DFT results

NiAs-type manganese monoantimonide (space group P6₃/mmc, no. 194)
functional: r2SCAN
incompressibility: 54 GPa

zirconium thallium carbide MAX phase
functional: r2SCAN
incompressibility: 126 GPa

orthorhombic ZnGeN2 (space group Pna21)
functional: r2SCAN
incompressibility: 186 GPa

orthorhombic gallium iron oxide
functional: r2SCAN
incompressibility: 192 GPa
observed: bulk modulus = 226 GPa (Pc2_1n)

Ti₂B₃ (space group Cmcm, no. 63)
functional: r2SCAN
incompressibility: 240 GPa

Ti3VMo (space group R3m)
functional: r2SCAN
incompressibility: 130 GPa

cubic Laves phase HfCo₂
functional: r2SCAN
incompressibility: 184 GPa
observed: bulk modulus = 167 GPa

ordered In₀.₁₂₅Ga₀.₈₇₅As (space group F-43m, no. 216)
functional: r2SCAN
incompressibility: 70 GPa

SnS₂ (tin(IV) sulfide) (space group R-3m, no. 166)
functional: r2SCAN+rVV10
incompressibility: 36 GPa
observed: SnS2 (P-3m1): bulk modulus = 27.9 GPa

Gd₃CuO₆ (space group R-3, no. 148)
functional: r2SCAN+U
incompressibility: 133 GPa

Mn₂TiO₆ (space group P-31m, no. 162)
functional: r2SCAN+U
incompressibility: 243 GPa

Co₃Sn₇ (space group Im-3m, no. 229)
functional: r2SCAN
incompressibility: 104 GPa

Nd₂(CN₂)₃ (neodymium(III) carbodiimide) (space group R-3c, no. 167)
functional: r2SCAN
incompressibility: 76 GPa

HgP (space group R-3m, no. 166)
functional: r2SCAN
incompressibility: 27 GPa

SbO(PO₄) (space group C2/c, no. 15)
functional: r2SCAN
incompressibility: 101 GPa

LiCaN (space group Pnma)
functional: r2SCAN+rVV10
incompressibility: 76 GPa

Sc2(SeO3)(SeO4)(TeO3) (space group P21/c)
functional: r2SCAN+rVV10
incompressibility: 45 GPa

Ag₂SiS₃ (space group Cmc2₁, no. 36)
functional: r2SCAN
incompressibility: 57 GPa

Fe₃Al₃Sn₂ (space group P-1, no. 2)
functional: r2SCAN
incompressibility: 94 GPa

B2 TiFe
functional: r2SCAN
incompressibility: 207 GPa

TbTiSi (space group P4/nmm, no. 129)
functional: r2SCAN
incompressibility: 93 GPa

anti-rutile dititanium nitride
functional: r2SCAN
incompressibility: 217 GPa

beta-magnesium molybdate
functional: r2SCAN
incompressibility: 94 GPa

YHf₂N₃ (space group P-3m1, no. 164)
functional: r2SCAN
incompressibility: 241 GPa

Li₂CaSiSe₄ (space group I-42m, no. 121)
functional: r2SCAN+rVV10
incompressibility: 41 GPa

YMn₂GeC (space group Cmcm, no. 63)
functional: r2SCAN
incompressibility: 98 GPa

Ta2GaC MAX phase (space group P63/mmc)
functional: r2SCAN
incompressibility: 211 GPa

2H-lead diiodide
functional: r2SCAN+rVV10
incompressibility: 14 GPa
observed: bulk modulus = 14.71 GPa (CdI2 type, 298 K, isothermal, Hill average from single-crystal constants, Brillouin scattering)

Ni₃Rh₄ (space group I4/mmm, no. 139)
functional: r2SCAN
incompressibility: 220 GPa

La4Ni3Ge (space group Amm2)
functional: r2SCAN
incompressibility: 48 GPa

Mg2GeSiP4 (space group I-4)
functional: r2SCAN
incompressibility: 75 GPa

YTiSi (space group P4/nmm, no. 129)
functional: r2SCAN
incompressibility: 93 GPa